(001) MnP-type PtSi surface, film 11.9 angstroms in thickness / PBEsol / WF: 4.78 eV; vs measured: PtSi (Pnma): work function = 5.4 eV (approximate mid-value of reported values)
AlB2, (11-20)-oriented film, approximately 8 Å thick, with W on the outermost Al sites / PBEsol / WF: 5.32 eV
VMoAs2 [P-3m1], (10-10) surface, 11.4 Å film / PBE / WF: 4.65 eV
Fe3CoPdNi [Cm], (010) surface, 5.4 Å film / PBEsol / WF: 4.76 eV
1T-FeCl2, nanosheet, 2 ML / LDA / WF: 5.68 eV
Pd3PtTe4, (10-10)-oriented film, thickness: approx. 7 Å / LDA / WF: 4.89 eV
YNiAl [P-62m], (10-10) surface, 12.1 Å film / WC / WF: 2.47 eV
rhombohedral MoSeTe [#160], nanosheet, 5 ML / PBE+D3(BJ) (remark: doubtful) / WF: 5.27 eV
CoNiSi2 [Pmc21], (010) surface, 17.2 Å film / PBEsol / WF: 4.26 eV
(100) MoSi2-type FeAl2 surface, film 7.4 angstroms in thickness / PBE (remark: doubtful) / WF: 4.18 eV
(100) monoclinic Ti3CN2 surface [#12], film 13.5 angstroms in thickness / PBEsol / WF: 3.67 eV
α-Ti [P63/mmc], (0001) surface, 11.6 Å film / PBE / WF: 4.47 eV; vs measured: work function = 4.45 eV (hcp, (0001) face)